nickeline (nickel arsenide), neutral As monovacancy, 32-site supercell by r2SCAN meta-GGA => average nearest-neighbor outward relaxation at the defect site 0.139 angstrom, largest atomic shift in the host crystal 0.143 angstrom
monoclinic Y3Ag8 (110) surface (space group C2/m), 7.6 Å thick by HSE06 hybrid DFT => calculated E_gap 0.00 eV